At the DFT-r2SCAN level, rhombohedral ordered LiTa0.5Nb0.5O3 (#146) shows an energy of mixing from LiNbO3 and LiTaO3 in the R3c structure of 2.105 meV/atom.